With HSE06 on r2SCAN geometries, we obtain for a Ga atom (bonded to 4 O; 2.44 Å from the defect) at interstitial H (charge -1; as a hydroxyl; nearest metals Ga at 2.4 Å, Zn at 2.4 Å, Ga at 2.6 Å, In at 2.8 Å and Zn at 2.9 Å) in amorphous In-Ga-Zn oxide (In:Ga:Zn = 2:2:1) (remark: such values missed their lab check; a learned potential made the glass; it may ionize in a larger cell; metals trap two of the electrons, and in HSE06 such forms are almost never as stable as charge +1) a quadrupole coupling C_Q of ⁷¹Ga of -11.7 MHz.
With LAK on r2SCAN geometries, we obtain for a Ga atom (bonded to 4 O; 2.55 Å from the defect) at interstitial H (charge -1; as a hydroxyl; nearest metals Zn at 2.5 Å, Ga at 2.6 Å, Zn at 2.6 Å, Zn at 2.6 Å and Zn at 2.6 Å) in amorphous Ga-Zn oxide (Ga:Zn = 1:1) (remark: such values missed their lab check; a learned potential made the glass; it may ionize in a larger cell; metals trap two of the electrons, and in HSE06 such forms are almost never as stable as charge +1; includes a lasting rearrangement of the glass) a quadrupole coupling C_Q of ⁷¹Ga of -15.5 MHz.
With LAK on r2SCAN geometries, we obtain for a Ga atom (bonded to 4 O; 3.23 Å from the defect) at an O vacancy (charge 0; the missing O was bonded to 2 In and 1 Ga; nearest metals Ga at 1.5 Å, In at 1.7 Å, In at 2.7 Å, Ga at 3.1 Å and Ga at 3.2 Å) in amorphous In-Ga-O with In:Ga = 1:1 (remark: such values missed their lab check; a learned potential made the glass) a quadrupole coupling C_Q of ⁷¹Ga of 20.3 MHz.
Calculations on a Ga atom (bonded to 4 O; 3.93 Å from the defect) at an O vacancy holding two H (charge 0; as two H on metals; the missing O was bonded to 1 In, 1 Ga and 1 Zn; nearest metals Ga at 1.9 Å, Zn at 2.3 Å, In at 2.5 Å, Ga at 2.8 Å and Ga at 3.1 Å) in non-crystalline InGaZnO4 with LAK on r2SCAN geometries (remark: such values missed their lab check; a learned potential made the glass; includes a lasting rearrangement of the glass) yield a quadrupole coupling C_Q of ⁷¹Ga of -17.9 MHz.